When an N(Al)2(Ga) dangling-bond defect near the interfaces of Si3N4 with the polar faces of Al0.25Ga0.75N (0.8 Å into the Al0.25Ga0.75N from interface 2, the N face, (000-1), of Al0.25Ga0.75N against Si3N4, total charge 0, reaction: N-H + H′2 → N-H′ + HH′) is calculated with HSE (remark: one path at one site in one model; an end point may not be fully relaxed; the path dips below its end; not checked against measurements), the final-state energy E_FS measured from the neutral passivated site and gas-phase H2 at infinite separation is 0.41 eV.
We ran LAK on r2SCAN geometries on a Ga atom (neighbours O at 1.78, 1.85, 1.89, 1.91 and 2.32 Å; nearest metal Ga at 2.92 Å; 4.92 Å from the defect) at an O vacancy (charge +1; the missing O was bonded to 3 Ga; nearest metals Ga at 1.9 Å, Ga at 2.4 Å, Ga at 3.0 Å, Ga at 3.2 Å and Ga at 3.7 Å) in amorphous Ga2O3 (remark: not checked against measurements; a learned potential made the glass; the isotropic part lacks core polarization; this form is never the stable one in HSE06) and found that its isotropic ⁶⁹Ga hyperfine interaction A_iso is 22.0 MHz, its principal ⁶⁹Ga hyperfine coupling constant of smallest magnitude is 20.8 MHz, its intermediate-magnitude principal value of the ⁶⁹Ga hyperfine tensor is 21.4 MHz and its largest-magnitude ⁶⁹Ga A-tensor principal component is 23.9 MHz.
When the reaction CH3* + H* → CH2* + H2(g) (elimination from an adsorbed fragment; the group's H leaves with the other site's H, and its C atom bonds to that site) at an atom of a step's edge and the lower terrace's nearest (Si-CH3 and C-H) on otherwise H-terminated 4H-SiC(000-1) with bilayer steps (in-plane supercell area 2.62 nm²) is calculated with ωB97M-V//r2SCAN+rVV10 (remark: not checked against measurements), the activation energy E_a is 4.87 eV and the reverse barrier from the adsorbed products is 2.26 eV.
We ran RPBE on r2SCAN+rVV10 geometries on one Ir atom on substrate-free monolayer 1H-MoSe2 with a Mo-centred vacancy including three of its first-shell Se atoms (cut from the top face) (remark: not checked against measurements; the top is a crossing of two electronic states; leaving the opening costs more) and found that its E_a for penetration of the sheet from above, from the landing site is 0.12 eV and its penetration barrier from below, relative to the landing site is 0.05 eV.
When an In atom (bonded to 5 O; 3.89 Å from the defect) at an O vacancy holding two H (charge +2; as one H on metal and a hydroxyl; the missing O was bonded to 1 In, 1 Ga and 1 Zn; nearest metals In at 2.0 Å, Ga at 2.0 Å, Zn at 2.5 Å, Zn at 2.9 Å and Ga at 2.9 Å) in amorphous InGaZnO4 generated with a cooling rate of 3 K/ps is calculated with r²SCAN (remark: such values missed their lab check, which had only other elements; a learned potential made the glass), the quadrupole coupling constant C_Q of ¹¹⁵In is 246 MHz and the quadrupole asymmetry parameter η is 0.53.
We ran RPBE//rev-vdW-DF2 on the (001) face of NiSi in Pnma, #62 (outer planes as cut: Si/Ni/Ni/Si at depths of 0.0/0.6/1.3/1.9 Å, axes: 5.2 × 3.4 × 5.6 Å) (remark: not checked against measurements) and found that its surface energy γ is 1.7 J/m2.
When polar orthorhombic (Pca21) Hf0.5Zr0.5O2 with Lu on 3.12% of the cation sites and Ta on 3.12% of the cation sites (zero stress, one Hf15Zr15LuTaO64 special quasirandom structure (SQS)) is calculated with r2SCAN+rVV10, the orientationally averaged static dielectric constant, clamped cell is 23.0, the clamped static relative permittivity along a (long axis) is 20.2, the ε_22^S (static) is 25.0 and the clamped static relative permittivity along the polar axis c is 23.8.
We ran HSE on interstitial H in a stack of amorphous HfO2 between TaN(001) electrodes (2.1 Å from the electrode's outer plane at interface 1, 8.0×10¹³ per cm²) (remark: one site in one model; another form of the defect shifts it differently; only its sign was checked against measurements) and found that its shift in electron barrier height (positive if the EWF increases) is 0.11 eV.
When Ta-doped SnO2 (P42/mnm, 6.25% of Sn sites substituted, 1.7×10²¹ cm⁻³) (periodically repeated neutral dopants, lattice constants fixed at the undoped r2SCAN values, no SOC) is calculated with LAK on r2SCAN geometries (remark: not checked against measurements; the band is ill-defined, so it's taken as rigid; the Fermi level is uncertain; dopant states pin the Fermi level, so the carrier count is an estimate), the Fermi level relative to the conduction band minimum is 1.346 eV.
We ran rev-vdW-DF2 on CF2 adsorbed at the bare (110) facet of RuAl (molecularly adsorbed at 1.00 per nm²) (remark: at best metastable, as a reacted form is lower in r2SCAN+rVV10) and found that its minimum C-Ru distance between adsorbate C and surface Ru is 2.05 Å.
When RhF adsorbed on B-precovered Rh(111) with 23.8 B atoms per nm² (slab cell with a surface area of 1.01 nm²) is calculated with r2SCAN+rVV10//rev-vdW-DF2 (remark: the same calculation in rev-vdW-DF2 missed its lab check on clean surfaces; the surface itself rearranges; a bond is so stretched that an adsorbate may be little more than its pieces; the layer rearranges into a lower form than its reference; the layer has a lower arrangement that the search missed; the slab's lower magnetic state isn't used), the E_form (ref. Rh(s), HF(g), H2(g)) is -0.96 eV and the adsorption energy difference from the bare surface (positive if weaker) is -1.97 eV.
We ran GGA-PBEsol on the band of the bend of OH bonded to Si (mixed with the Si-O stretch of OH bonded to Si; motion of the slab's own bonds; the lower in wavenumber of 2 such; one mode per cell) at the reacting site before the step O-H* + Si2Cl6 → O-Si(SiCl3)Cl2* + HCl (SiCl3 = trichlorosilyl) on a-SiO2 terminated by OH at an areal density of 4.1 nm⁻² (1.5 nm² per periodic cell) (remark: such values missed their lab check in r2SCAN+rVV10; one small patch, and a learned potential made the glass; less sure, as it couples to atoms that were held) and found that its harmonic vibrational frequency is 812 cm^-1.
When a surface Si atom (bonded to 3 Si, and to Cl of the adsorbate; 0.3 Å below the adsorbate-free surface's top heavy atom) beside reacted SiH3Cl (split into SiH3 (on Si) and Cl (on Si)) on clean Si(100)-p(2×2) surface with asymmetric dimers (adsorbed at an areal density of 0.85/nm²) is calculated with r2SCAN+rVV10 (remark: other products may be lower), the shortest Si–Si bond length is 2.36 Å, the maximum Si–Si bond length is 2.41 Å and the substrate–adsorbate bond distance d(Si–Cl) is 2.08 Å.
We ran r2SCAN+rVV10 on initially bare InP(110), after adsorbing 5.4 H per nm² (1.47 nm² cell) and found that its mean Bader charge before modification of surface In bonded to 1 H of the added atoms is 0.87 e, its avg. Bader partial charge, surface In carrying 1 added H, after modification is 1.00 e, its mean In–P back-bond length before modification, for back bonds that stay intact, surface In bonded to 1 of the added H is 2.512 Å and its mean bond distance from surface In carrying 1 added H to its back-bonded P neighbors, intact bonds, after modification is 2.565 Å.
When an O atom (bonded to 2 In and 2 Zn; 3.20 Å from the defect) at interstitial H (charge -1; as a hydroxyl; nearest metals Zn at 2.6 Å, In at 2.6 Å, Zn at 3.0 Å, In at 3.0 Å and In at 3.2 Å) in amorphous In-Ga-Zn-O (In:Ga:Zn = 5:1:3) is calculated with r²SCAN (remark: such values missed their lab check; a learned potential made the glass; it may ionize in a larger cell; metals trap two of the electrons, and in HSE06 such forms are almost never as stable as charge +1; includes a lasting rearrangement of the glass), the NQCC C_Q for ¹⁷O is 1.84 MHz and the quadrupole asymmetry parameter η is 0.33.
When a substitutional Al impurity at the Zr site (Al_Zr) in HfZrO4 in P-1, #2 (chemically ordered alloy, growth conditions giving the lowest formation energy, Δμ(Al) = -6.62 eV, Δμ(Zr) = -9.04 eV with respect to elemental Al and Zr) is calculated with r2SCAN with HSE06 band edges (remark: not checked against measurements), the charge-state +1 formation energy (E_F at the VB maximum) is 1.69 eV, the charge-state -1 formation energy (E_F at the VB maximum) is 3.87 eV and the formation energy ΔE_f with the Fermi level at the center of the bandgap is 1.18 eV.
When the gas-phase dissociative ionization e⁻ + Al(hfac) → Al⁺ + hfac + 2 e⁻ (hfac: hexafluoroacetylacetonato) is calculated with PBE0-D3(BJ)//ωB97X-D3(BJ) (remark: not checked against measurements), the thermochemical threshold at 0 K is 11.26 eV.
When a single W adatom on Ta(110) with Sn in a quarter of its top layer is calculated with r2SCAN+rVV10 (remark: not checked against measurements; a lower route may have been missed; the added element's arrangement is assumed), the lowest hopping diffusion barrier is 1.949 eV.
When the gas-phase reaction TaCl4(dmae) → TaCl4 + dmae (dmae: 2-dimethylaminoethoxo) is calculated with a collision-limit estimate on ωB97M(2)//PBE0-D3(BJ) (remark: not checked against measurements), the maximum possible log10 k∞ at 200 °C, k∞ in s⁻¹ is -32.5, the maximum possible log10 k∞ at 300 °C, k∞ in s⁻¹ is -23.1 and the maximum possible log10 k∞ at 400 °C, k∞ in s⁻¹ is -16.6.
We ran harmonic transition-state theory on optB88-vdW//rev-vdW-DF2 on Al–ligand bond cleavage in Al(N(CH3)2)F2* yielding AlF2* + N(CH3)2* on the Al-terminated γ-TiAl (110) facet (remark: the same calculation in rev-vdW-DF2 missed its lab check on barriers) and found that its log10 of the forward rate constant in s⁻¹ at 200 °C is 3.1, its log10 of the forward rate constant in s⁻¹ at 300 °C is 4.9, its log10 of the forward rate constant in s⁻¹ at 400 °C is 6.2, its log10 of the reverse rate constant in s⁻¹ at 300 °C, per site at unit coverages is 8.9 and its log10 of the reaction probability per gas-surface collision at 300 °C is 0.0.
When the reaction Hf(NMe2)4 → C8H23HfN4* + H* (by C-H scission; Hf(NMe2)4 = tetrakis(dimethylamido)hafnium) at a full inhibitor layer of acetic acid (bound by AcOH → C2H3O* + O* + ½ H2; 3.9 per nm²) on clean Mo(110) surface (A = 1.54 nm², P = 10 Pa) is calculated with transition-state theory on r2SCAN+rVV10 (remark: not checked against measurements; with estimated vibrations), the Arrhenius activation energy of the surface reaction starting from the adsorbed state at 250 °C is 0.70 eV, the log10 A (s⁻¹), reaction from the adsorbed state, 250 °C is 9.1, the base-10 logarithm of the unimolecular rate constant from the adsorbed state in s⁻¹ at 250 °C is 2.3 and the log10 of the reactive sticking probability at 250 °C is -8.8.
We ran HSE on a vacant Zr site (Va_Zr) in ZrSiO4 in I4_1/amd, #141 (charge +1, spin 1/2, about C1 symmetry, nucleus: O with 1 Si at 1.63 Å and 2 Zr at 2.11 to 2.32 Å, 2.77 Å from the atom with the most spin) (remark: the state is in doubt) and found that its isotropic hyperfine parameter a for ¹⁷O is -5.70 MHz, its ¹⁷O anisotropic hfi parameter (A∥ − a)/2 is -5.19 MHz, its local spin population from Voronoi analysis is 0.027 electrons, its s-orbital spin population in the atom's PAW sphere is 0.001 electrons and its p contribution to the site's PAW-sphere spin magnetisation is 0.025 electrons.
We ran ωB97M-V//ωB97X-D3(BJ) on gaseous C4H6F (SMILES F[C]1CCC1) (remark: not checked against measurements) and found that its adiabatic electron affinity (EA_a) is 0.37 eV.
When a P interstitial defect (P_i) in InAl7N8 in Cm, #8 (alloy with an ordered atomic arrangement) is calculated with HSE (remark: a lower state may be missing; the guest may have taken a host atom's site; this method missed its lab check), the most positive stable charge state is 5 e.